TiN(100) (clean surface), reaction Mo(NtBu)2(NMe2)2 → Mo(NtBu)2(NMe2)* + NMe2* (Mo(NtBu)2(NMe2)2 = bis(tert-butylimido)bis(dimethylamido)molybdenum) at a full inhibitor layer of acetic acid (bound by AcOH → C2H3O2* + ½ H2; 5.6 per nm²), supercell area of 1.78 nm² by rev-vdW-DF2//r2SCAN+rVV10 (remark: not checked against measurements; a surface atom is drawn up, over an unknown barrier; the inhibitors move aside, over an unknown barrier) → reaction energy before product desorption, relative to the separated reactants 3.12 eV
dissociation of adsorbed Ni(CH2CHCH2)2 into Ni(CH2CHCH2)(CH2CHCH)* and H* on Si-terminated NiSi2(111) by optB88-vdW//rev-vdW-DF2 (remark: this method puts whole depositions too far uphill) → ΔrE for separately adsorbed species 0.17 eV
AlN(0001) with 3/4 ML NH2 and 1/4 ML NH3 on the top-layer Al atoms, reaction N-H* + HfCp2Me2 → N-Hf(C5H5)Me2* + CpH (HfCp2Me2 = bis(cyclopentadienyl)dimethylhafnium), supercell area of 1.00 nm² by r2SCAN+rVV10 (remark: not checked against measurements; other bonds change too; the polar slab has an unscreened field) → reaction energy before product desorption, relative to the separated reactants -0.20 eV, reaction energy from the separated reactants to the separated products 0.24 eV, E_des of the gaseous product 0.44 eV
AlH2(ads) → AlH(ads) + H(ads) on the Cu(111) surface by optB88-vdW//rev-vdW-DF2 (remark: this method puts whole depositions too far uphill) → ΔrE for separately adsorbed species -0.13 eV
dissociation of adsorbed Al(C2H5)Br2 into Al(C2H5)Br* and Br* on Al-terminated Al3Ti(110) by RPBE//rev-vdW-DF2 (remark: this method puts whole depositions too far uphill) → ΔrE for separately adsorbed species 0.02 eV
Cu2O(100) with 5.6 bridging OH per nm² (a model of copper's native oxide), reaction [C2H5O]* + Hf(NMe2)4 → NMe2* + [C2H5O]Hf(NMe2)3 (Hf(NMe2)4 = tetrakis(dimethylamido)hafnium) at a full inhibitor layer of ethanol (bound by EtOH + OH* → C2H5O* + H2O; 5.6 per nm²), less one molecule per cell,, 1.43 nm² cell by optB88-vdW//r2SCAN+rVV10 (remark: not checked against measurements; in the adsorbed product the ligand only bridges to the surface; other bonds change too) → reaction energy before product desorption, relative to the separated reactants 0.92 eV
elementary step HI* + Cl* ⟶ HCl* + I* on Cl-precovered Mo(110) at 8.9 Cl per nm², A = 1.12 nm² by RPBE//rev-vdW-DF2 (remark: not checked against measurements; the layer rearranges into a higher form than its reference, and a lower one may exist) → ΔrE for separately adsorbed species -0.06 eV
dissociation of adsorbed AlH3Cl into adsorbed AlH2Cl and H on the Al/Rh-terminated RhAl(110) surface by RPBE//rev-vdW-DF2 (remark: this method puts whole depositions too far uphill) → ΔrE for separately adsorbed species -0.58 eV
amorphous Si36F8O68 representing fluorosilicate glass (SiOF) with 7 at.% F, reaction Si-O + H2O → Si-OH + H-O of one molecule with one Si-O bond, attack on the Si of one SiO4 unit, at a 1.63 Å bond selected for a low-lying TS and product, leaving O shared by 2 Si at an angle of 123° by PBE0-D3(BJ) on r2SCAN+rVV10 geometries (remark: the same calculation in r2SCAN+rVV10 missed its lab check on reaction energies; the glass is a bond-switching model) → product-state energy with the free molecule plus empty glass as the zero of energy (negative = more stable) -0.37 eV
amorphous Si3N4 with 4.3 NH2 and 4.3 NH per nm², reaction N-H* + MoCl5 → N-MoCl4* + HCl at a full inhibitor layer of benzoic acid (bound by PhCOOH + NH2* → C7H5O2* + NH3; 4.3 per nm²), 1.16 nm² cell by HSE06-D3(BJ)//r2SCAN+rVV10 (remark: not checked against measurements; its edge-sharing tetrahedra may be unusually reactive; one patch of a glass that a learned potential made; the by-product is still bonded; the slab has a lower form) → reaction energy from separated reactants to an intermediate with the byproduct still bound 1.36 eV
isomerization of the cyclic adsorbate cyclo[CCHCH(O)CHCHCH]* to ring-opened CHCHCHCCHCHO* on Ir(111) by rev-vdW-DF2 (remark: not checked against measurements) → ΔrE for separately adsorbed species -0.49 eV
AlCl(ad) + H(ad) → Al(ad) + HCl(ad) on Al/Co-terminated CoAl(110) by r2SCAN+rVV10//rev-vdW-DF2 (remark: this method puts whole depositions too far uphill; the slab's lower magnetic state isn't used) → ΔrE for separately adsorbed species 2.82 eV